At the r²SCAN level, an O atom (bonded to 3 In and 1 Ga; 2.95 Å from the defect) at an O vacancy (charge 0; the missing O was bonded to 1 In, 1 Ga and 1 Zn; nearest metals Zn at 1.3 Å, Ga at 2.0 Å, In at 2.4 Å, Ga at 3.2 Å and Ga at 3.5 Å) in InGaZnO4 quenched into the amorphous state at 270 K ps⁻¹ (remark: not checked against measurements; a learned potential made the glass; with the core hole its sign may differ) shows an initial-state oxygen 1s core-electron binding energy minus its mean value in the film without defects of 0.26 eV and an initial-state O 1s core-level binding energy shift relative to the same atom in the defect-free structure of 0.05 eV.